Calculated properties

- Ni₂PdPt₃Fe₆ (P4/mmm, tetragonal): DFT (LDA) density of states within about 0.4 eV of the Fermi level 0.859 states/eV per atom, spin polarisation near the Fermi level -37.00 %, largest spin moment on one atom 2.710 μB
- NiCo₃Ti₂Ge₄ (C222, orthorhombic): hybrid DFT (HSE06) density of states within about 0.4 eV of the Fermi level 0.442 states/eV per atom